DFT results

At the PBE+U level, rhombohedral GdFe12B6 (space group R-3m) shows a ΔHf of -0.29 eV atom⁻¹.